DFT results

1. chalcopyrite BeSnAs₂: DFT-HSE06 theoretical energy gap 1.33 eV
2. magnesium indium sulfide (MgIn₂S₄) (space group #227): DFT-HSE06 theoretical energy gap 2.75 eV
3. Sn₂SbO₆ (space group #136): DFT-r2SCAN theoretical energy gap 0.00 eV
4. Ba₁₁Os₄O₂₄ (space group #88): DFT-r2SCAN theoretical energy gap 0.25 eV
5. Cs₂IrO₂F₄ (space group #12): DFT-HSE06 theoretical energy gap 1.81 eV
6. Mg₁₄ZnFeO₁₆ (space group #123): r²SCAN+U theoretical energy gap 3.19 eV
7. Ba3Pu4O12 (space group C2/m): r²SCAN+U theoretical energy gap 1.45 eV
8. Sr₂V₃O₈(OH) (space group #11): DFT-HSE06 theoretical energy gap 3.14 eV